Calculated properties

When a palladium-for-silicon substitution (Pd_Si) in 4H-SiC (space group P63mc) (at the h site of Si, total magnetic moment 2 μ_B for q = 0 and 3 μ_B for q = -1) is calculated with DD-r2SCAN (remark: such values missed their lab check), the E(q = 0, Req of q = -1) − E(q = 0, Req of q = 0) is 0.28 eV, the SHR in charge state 0, from the geometry of charge state -1 is 3.8, the effective vibrational energy ħΩ of the charge 0 state along the 0/-1 configuration coordinate is 61 meV, the E(q = -1, Req of q = 0) − E(q = -1, Req of q = -1) is 0.29 eV, the SHR in charge state -1, from the geometry of charge state 0 is 3.9 and the effective vibrational energy ħΩ of the charge -1 state along the 0/-1 configuration coordinate is 64 meV. We ran HISS on As on N's site in β-Si3N4 (space group P63/m) (on the N site with 3 Si neighbours at a mean 1.74 Å, net spin 1 μB at charge +1 and 0 μB at charge 0, in a metastable form at charge +1) (remark: one charge is never the lowest (negative U); such values missed their lab check) and found that its E(q = +1, Req of q = 0) − E(q = +1, Req of q = +1) is 1.00 eV, its SHR in charge state +1, from the geometry of charge state 0 is 20, its effective vibrational energy ħΩ of the charge +1 state along the +1/0 configuration coordinate is 43 meV, its E(q = 0, Req of q = +1) − E(q = 0, Req of q = 0) is 1.61 eV, its SHR in charge state 0, from the geometry of charge state +1 is 30 and its effective vibrational energy ħΩ of the charge 0 state along the +1/0 configuration coordinate is 50 meV. We ran DFT (r2SCAN) on a rhodium-for-gallium substitution (Rh_Ga) in InGaZnO4 (space group P2/m) (ordered cation arrangement, net magnetization 1 μB (q = +1), 2 μB (q = 0)) (remark: such values missed their lab check) and found that its E(q = +1, Req of q = 0) − E(q = +1, Req of q = +1) is 0.89 eV, its SHR in charge state +1, from the geometry of charge state 0 is 26, its effective vibrational energy ħΩ of the charge +1 state along the +1/0 configuration coordinate is 29 meV, its E(q = 0, Req of q = +1) − E(q = 0, Req of q = 0) is 1.01 eV, its SHR in charge state 0, from the geometry of charge state +1 is 30 and its effective vibrational energy ħΩ of the charge 0 state along the +1/0 configuration coordinate is 29 meV. We ran DD-r2SCAN on an interstitial iridium atom (Ir_i) in diamond cubic Si (total magnetic moment 1 μB for q = 0 and 0 μB for q = -1) (remark: such values missed their lab check) and found that its E(q = 0, Req of q = -1) − E(q = 0, Req of q = 0) is 0.18 eV, its SHR in charge state 0, from the geometry of charge state -1 is 17, its effective vibrational energy ħΩ of the charge 0 state along the 0/-1 configuration coordinate is 11 meV, its E(q = -1, Req of q = 0) − E(q = -1, Req of q = -1) is 0.19 eV, its SHR in charge state -1, from the geometry of charge state 0 is 18 and its effective vibrational energy ħΩ of the charge -1 state along the 0/-1 configuration coordinate is 10 meV. We ran DD-r2SCAN on an arsenic–vacancy defect pair (As_Si–Va_O) in α-quartz SiO2 (space group P3221) (total magnetic moment 1 μB for q = 0 and 0 μB for q = -1) (remark: such values missed their lab check) and found that its E(q = 0, Req of q = -1) − E(q = 0, Req of q = 0) is 1.72 eV, its SHR in charge state 0, from the geometry of charge state -1 is 74, its effective vibrational energy ħΩ of the charge 0 state along the 0/-1 configuration coordinate is 19 meV, its E(q = -1, Req of q = 0) − E(q = -1, Req of q = -1) is 1.77 eV, its SHR in charge state -1, from the geometry of charge state 0 is 66 and its effective vibrational energy ħΩ of the charge -1 state along the 0/-1 configuration coordinate is 23 meV. When an interstitial titanium atom (Ti_i) in diamond-cubic Ge (total magnetic moment 2 μB for q = +2 and 3 μB for q = +1) is calculated with DD-r2SCAN (remark: such values missed their lab check), the E(q = +2, Req of q = +1) − E(q = +2, Req of q = +2) is 0.06 eV, the SHR in charge state +2, from the geometry of charge state +1 is 3.9, the effective vibrational energy ħΩ of the charge +2 state along the +2/+1 configuration coordinate is 14 meV, the E(q = +1, Req of q = +2) − E(q = +1, Req of q = +1) is 0.06 eV, the SHR in charge state +1, from the geometry of charge state +2 is 3.9 and the effective vibrational energy ħΩ of the charge +1 state along the +2/+1 configuration coordinate is 15 meV. When an interstitial titanium atom (Ti_i) in monoclinic HfO2 (space group P21/c) (total magnetic moment 1 μB for q = +3 and 0 μB for q = +2) is calculated with hybrid DFT (HSE06) (remark: the spin is unsure; such values missed their lab check), the E(q = +3, Req of q = +2) − E(q = +3, Req of q = +3) is 0.93 eV, the SHR in charge state +3, from the geometry of charge state +2 is 27, the effective vibrational energy ħΩ of the charge +3 state along the +3/+2 configuration coordinate is 27 meV, the E(q = +2, Req of q = +3) − E(q = +2, Req of q = +2) is 0.97 eV, the SHR in charge state +2, from the geometry of charge state +3 is 30 and the effective vibrational energy ħΩ of the charge +2 state along the +3/+2 configuration coordinate is 26 meV. We ran DFT (r2SCAN) on a platinum-for-gallium substitution (Pt_Ga) in β-Ga2O3 (Ga site with O coordination number 6 and average bond distance 2.00 Å, supercell moment 0 μB for charge +1, 1 μB for charge 0) (remark: such values missed their lab check) and found that its E(q = +1, Req of q = 0) − E(q = +1, Req of q = +1) is 1.45 eV, its SHR in charge state +1, from the geometry of charge state 0 is 26, its effective vibrational energy ħΩ of the charge +1 state along the +1/0 configuration coordinate is 51 meV and its effective vibrational energy ħΩ of the charge 0 state along the +1/0 configuration coordinate is 39 meV.